When ScSbTe in P4/nmm is calculated with DFT-PBEsol, the phonon-limited resistivity at 300 K is 22.8 μΩ cm.